crystal & symmetry & case & functional & remark & formation enthalpy [eV] \\
\hline
intermetallic TiPt₂Al & P4/mmm & neutral titanium vacancy, in-plane strain: -1% biaxial, plane: (001), cell size: 48 atoms, μi = μi(pure element) & HSE06 hybrid DFT & doubtful: it includes the strain energy of another functional's geometry & 1.6 \\
intermetallic AuCu₅Sn₃Bi₃ & P3m1 & neutral gold self-interstitial, 36-site supercell, all Δμ = 0 relative to the elemental phases & DFT (PBEsol) & - & 0.0 \\
calcium zinc arsenide (Ca₂Zn₂As₃) & P-1 & neutral arsenic-on-calcium antisite (10-fold site), 28-site supercell, all Δμ = 0 relative to the elemental phases & r2SCAN+D3(BJ)-ATM & - & 4.5 \\
barium yttrium manganese sulfide (BaYMnS₄) & P2₁/m & neutral yttrium-on-manganese antisite, 28-site supercell, all Δμ = 0 relative to the elemental phases & r2SCAN+rVV10 & doubtful: it includes the strain energy of another functional's geometry & -2.1 \\
cadmium zinc sulfide (Cd₂ZnS₃) & Cm & neutral sulfur vacancy (site 3 of 6), 36-site supercell, all Δμ = 0 relative to the elemental phases & DFT (PBEsol) & - & 2.8 \\
Ca₂Cu₄Si₃P & P4mm & neutral silicon vacancy (site 1 of 3), 30-site supercell, all Δμ = 0 relative to the elemental phases & DFT (PBEsol) & - & 2.1 \\
AgAsS & Pnma & neutral sulfur vacancy, 48-site supercell, all Δμ = 0 relative to the elemental phases & HSE06 hybrid DFT & doubtful: it includes the strain energy of another functional's geometry & 1.1 \\
Rb₂PdI₂Br₄ & I4/mmm & neutral bromine vacancy, 36-site supercell, all Δμ = 0 relative to the elemental phases & SevenNet-l3i5 (machine-learned potential) & - & 0.6 \\